Simulation summary

1. thermal ALD of Ru on Ru(0001) using Ru(tmm)(CO)3 and N2O, doses: 10 Pa for 2 s then 100 Pa for 10 s, with 5 s purges, tmm: trimethylenemethane: a mean-field microkinetic model on rev-vdW-DF2 (worse than guessing on published processes) (remark: this model missed its lab check; the model has no sink for the precursor's carbon, so any that stays limits growth; self-limited growth; the precursor alone deposits more if its residues can form a compound) net number of Ru atoms deposited per unit area per cycle at 400 °C 5.3 atoms/nm²